First-principles data

[DFT-r2SCAN] amorphous La0.6Si0.4O1.7 on GaN (remark: a learned potential made the glass): density of the insulating layer = 4.930 g cm⁻³, optical permittivity of the dielectric = 3.391
[r²SCAN+rVV10] nickel disilicide (111) (Fm-3m)/thorium disulfide (001) (Pnma) (remark: this method failed a lab check: work of separation): work of interfacial separation = 1.00 J/m²
[r²SCAN+rVV10] F-43m BeSe(100) on P3121 Te(10-10): work of interfacial separation = 0.34 J/m², closest atomic contact across the interface = 2.51 Å, interfacial dipole = 0.99 eV
[r²SCAN+rVV10 with HSE06 band edges] TiPtGe(110) (F-43m)/silver phosphate (110) (P-43n) interface: valence band offset ΔE_v (positive if lower in Ag3PO4) = 1.18 eV, conduction band offset ΔE_c (positive if lower in Ag3PO4) = 0.92 eV
[r²SCAN+rVV10] Fm-3m PaAs(100) on I41/amd BaCu2O2(001) (remark: this method failed a lab check: work of separation): work of interfacial separation = 2.04 J/m²
[r²SCAN with HSE06 band edges] largely disordered Mo3Ca on an a-HfO2 substrate, with 4.5 O/nm² at the interface (remark: a learned potential made the glass; doubtful): p-type SBH = 4.472 eV
[r²SCAN with HSE06 band edges] tungsten in contact with cadmium selenide (000-1) (remark: this method failed a lab check: a barrier's change between two contacts on one III–V crystal; this method failed a lab check: a barrier's change between two nitrides or other such compounds on Si or Ge): n-type SBH = 0.47 eV, p-type SBH = 0.95 eV
[r²SCAN+rVV10] P63/mmc Mg(10-10) on Pna21 ZnSiN2(100) (remark: this method failed a lab check: work of separation): work of interfacial separation = 2.12 J/m²
[DFT-r2SCAN] C in place of Ge or Si at the interface of PtSi(110) on Si0.5Ge0.5(111), 1.25×10¹⁴ per cm² (remark: another sort of site lies lower; the Fermi level reaches a band edge; an idealized interface; this method failed its lab check): electron injection barrier at the contact = 0.66 eV, p-type Schottky barrier height = -0.07 eV
[r²SCAN+rVV10 with HSE06 band edges] gallium arsenide (110) (F-43m)/copper indium sulfide (110) (I-42d) interface: valence band offset ΔE_v (positive if lower in CuInS2) = 0.59 eV, conduction band offset ΔE_c (positive if lower in CuInS2) = 0.71 eV
[r²SCAN with HSE06 band edges] TaCr2 in contact with c-BN(001) (remark: this method failed its lab check): n-type SBH = 3.08 eV, p-type SBH = 2.70 eV
[r²SCAN+rVV10] lithium niobate (11−20)–hafnium(0001) interface (remark: the interface didn't stay intact; this method failed its lab check): work of separation (WoS) = 2.89 J/m², work of adhesion (capped at twice the metal surface energy) = 2.89 J/m², angle of contact = 71 °
[r²SCAN+rVV10 with HSE06 band edges] P6/mmm LaCu2(0001) on Pnma Sb2S3(100) (remark: this method failed a lab check: a barrier's change between two metals on one substrate): n-type SBH = 0.92 eV, p-type SBH = 0.87 eV
[r²SCAN+rVV10 with HSE06 band edges] hafnium monosilicide (210) (Pnma)/GeAsSe(001) (Pnna) stack (remark: this method failed a lab check: a barrier's change between two metals on one substrate): n-type SBH = 1.25 eV, p-type SBH = 1.02 eV
[DFT-r2SCAN] Pt3Al on an a-Al2O3 substrate (remark: a learned potential made the glass; this method failed a lab check: effective work function on HfO₂): EWF = 4.995 eV
[r²SCAN+rVV10] zirconia(110) (Fm-3m)/Cu2SiS3(010) (Cc): work of interfacial separation = 1.80 J/m², closest atomic contact across the interface = 1.65 Å, interfacial dipole = -2.89 eV